Simulation summary

Ti2MgCN2 [P-3m1, #164]; PBEsol; magnetic moment 0.00 μB per atom
Ru3Co [P-6m2, #187]; r2SCAN; magnetic moment 0.41 μB per atom